Within r2SCAN, the (110) surface plane of B2 GdCu (7.3 Å film) is found to have a work function φ of 3.22 eV. The (100) surface plane of BaAu$_{2}$GaSi [P4/nmm, No. 129] (9.1 Å film) was studied in HSE06, where its work function φ equals 3.61 eV. The (101) surface plane of Pt$_{4}$AgZn$_{5}$ [P4/mmm, No. 123] (8.4 Å film) was studied in r2SCAN, where its work function φ equals 4.43 eV. The (101) surface plane of CaLaCo$_{4}$Ge$_{4}$ [P4/mmm, No. 123] (3.7 Å film) was studied in r2SCAN, where its work function φ equals 4.65 eV. Within EV93, the (10-10) surface of Sc2Ir3Zn [P-3m1] (11.5 Å film) is found to have a work function φ of 3.30 eV. The (101) surface of Cr2Rh3Zn [P4/mmm] (5.7 Å film) was studied in HSE06, where its work function φ equals 4.22 eV. A 2D sheet of OsO$_{2}$Cl$_{2}$ was studied in HSE06 (remark: doubtful: this k-mesh is coarse for a metal), where its work function φ equals 7.47 eV. Within rMS-RPBEl, a slab model of the (101) surface of CrAl$_{4}$ (about 12 Å thick ({215} on the underlying tetragonal axes), with In for the outermost Al) (remark: doubtful) is found to have a work function φ of 4.10 eV. Within PBEsol, the (311) surface plane of Ag (7.3 Å film) is found to have a work function φ of 4.31 eV. As measured, Ag (Fm-3m) has a work function of 4.31 eV (zero-temperature intercept of linear fit in T). Within PBEsol, the (001) surface plane of V$_{2}$Au [C2/m, No. 12] (11.8 Å film) is found to have a work function φ of 4.72 eV. Within rev-vdW-DF2, the (10$\bar{1}$1) surface plane of Ti$_{3}$Nb$_{2}$Al$_{2}$ [R$\bar{3}$m, No. 166] (7.6 Å film) is found to have a work function φ of 3.79 eV. Within r2SCAN, the (100) surface of CaIr2SiGe [I4mm] (6.2 Å film) is found to have a work function φ of 4.40 eV. The (110) surface plane of Rh$_{5}$Pt [P4/mmm, No. 123] (7.6 Å film) was studied in MS0, where its work function φ equals 5.26 eV. The (11-20) surface of MoRhCo2 [P3m1] (4.0 Å film) was studied in r2SCAN, where its work function φ equals 4.30 eV. Within PBEsol, the (100) surface plane of RuCo$_{4}$Ni$_{2}$ [I4mm, No. 107] (3.8 Å film) is found to have a work function φ of 4.54 eV. The (001) surface of Sn4S5 [I4/m] (11.1 Å film) was studied in vdW-DF3-opt1, where its work function φ equals 4.79 eV. Within optB88-vdW, the (100) surface plane of BaAuIn$_{2}$Ge [I4mm, No. 107] (4.7 Å film) is found to have a work function φ of 3.79 eV. Within vdW-DF2, the (11-20) surface of SrYAu2Zn2 [P-3m1] (4.5 Å film) is found to have a work function φ of 3.93 eV. Within PBEsol, the (10$\bar{1}$0) surface plane of Ru$_{3}$Co [P6$_{3}$/mmc, No. 194] (13.7 Å film) is found to have a work function φ of 4.97 eV. The (10-10) surface of LaAg2Zn [R-3m] (7.9 Å film) was studied in optB88-vdW, where its work function φ equals 3.55 eV. Within r2SCAN, the (10$\bar{1}$0) surface plane of URuGa [P$\bar{6}$2m, No. 189] (17.4 Å film) (remark: doubtful) is found to have a work function φ of 3.10 eV. Within HSEsol, the (0001) surface plane of MnPt$_{3}$ [P6$_{3}$/mmc, No. 194] (6.8 Å film) (remark: doubtful) is found to have a work function φ of 5.40 eV. Within PBEsol, the (10$\bar{1}$0) surface plane of Mg$_{2}$FeGa$_{3}$ [P6$_{3}$/mmc, No. 194] (13.5 Å film) is found to have a work function φ of 3.78 eV. Within r2SCAN, the (001) surface plane of Nb$_{2}$Mo$_{3}$Si$_{10}$ [Fmmm, No. 69] (11.4 Å film) is found to have a work function φ of 3.73 eV.